crystal  space group  case  method  result
Y2GeSiO7  Cm  +0.75% uniaxial strain along [001]  MACE-MPA-0 (machine-learned potential)  strain energy per atom 0.258 meV atom⁻¹; uniaxial stress (tension positive) 0.791 GPa
BaSrZr₂O₆  Pmm2  -0.75% isotropic strain within the (001) plane  r2SCAN  strain energy per atom 1.835 meV atom⁻¹; mean biaxial stress (tension positive) -2.691 GPa
TaNbMo2Se8  -  sheet, +1.5% uniaxial strain in its plane, at right angles to a shortest lattice vector  GFN1-xTB (tight binding)  strain energy per atom 1.522 meV atom⁻¹; uniaxial stress as force per unit width (positive for tension) 1.004 N/m
Hf₂TiSiO₈  I-4m2  under uniaxial strain of +2.4% in the [110] direction  optB88-vdW  strain energy per atom 2.993 meV atom⁻¹; uniaxial stress (tension positive) 3.549 GPa
Si₃C₂Sn  P3m1  -1.2% isotropic strain within the (0001) plane  PET-OMat-S (machine-learned potential)  strain energy per atom 2.785 meV atom⁻¹; mean biaxial stress (tension positive) -2.346 GPa
GeSi₃  Fmm2  (100) biaxial strain, ε_∥ = +2%, ε_⊥ = 0  PET-MAD-S 1.6 (machine-learned potential)  strain energy per atom 9.521 meV atom⁻¹; mean biaxial stress (tension positive) 3.344 GPa
C  Fd-3m  +4.5% uniaxial strain along [001]  PBEsol  strain energy per atom 35.45 meV atom⁻¹; uniaxial stress (tension positive) 45.05 GPa
Ba₂LaNbO₆  C2/m  -1% isotropic strain within the (100) plane  PBEsol  strain energy per atom 2.957 meV atom⁻¹; mean biaxial stress (tension positive) -2.805 GPa